Simulation summary

Ca5Bi2O2 in P4/mmm, +3.6% biaxial strain in the (001) plane, other dimensions held
functional: r2SCAN
median optical transition energy E_med: 3.961 eV
elastic strain energy: 24.75 meV atom⁻¹
mean in-plane stress σ_∥ (positive = tensile): 4.350 GPa

Al2As3In in Cm, Imm2-ordered
functional: SCAN0
median optical transition energy E_med: 5.789 eV

VCoNiSi3 in R3m, +0.75% uniaxial strain along [1-100]
functional: PBEsol
median optical transition energy E_med: 2.282 eV
elastic strain energy: 0.617 meV atom⁻¹
axial stress under uniaxial loading (tensile positive): 2.029 GPa

Al7As2N3Sb2 in P1, at the lattice parameters of Ga7N3Sb2As2
functional: PBEsol
median optical transition energy E_med: 3.363 eV

Br2CuH4O4Pb2 in P4mm
functional: GW (G0W0@r²SCAN)
median optical transition energy E_med: 9.808 eV

SiSn in P3m1
functional: TASK
median optical transition energy E_med: 4.036 eV

MgAsP in C222, +0.75% shear strain between [001] and [010]
functional: AK13
median optical transition energy E_med: 5.085 eV

BaLi2O4Si in I-42m, under biaxial strain of -1% in the (100) plane
functional: r2SCAN
median optical transition energy E_med: 11.62 eV
elastic strain energy: 1.384 meV atom⁻¹
mean in-plane stress σ_∥ (positive = tensile): -1.542 GPa

cubic Ag3O4P, [001] axis strained by +1.6%, remaining dimensions unchanged
functional: PBEsol
median optical transition energy E_med: 6.378 eV
elastic strain energy: 0.921 meV atom⁻¹
axial stress under uniaxial loading (tensile positive): 1.783 GPa

Li4S6SiSn in P1, +3% axial strain in the [100] direction
functional: PBEsol
median optical transition energy E_med: 6.184 eV
elastic strain energy: 2.374 meV atom⁻¹
axial stress under uniaxial loading (tensile positive): 1.329 GPa

BIrO3 in R-3c
functional: MGGAC
median optical transition energy E_med: 8.501 eV

cubic inverse perovskite Ca3GeO, at 3 GPa
functional: r²SCAN-L
median optical transition energy E_med: 2.197 eV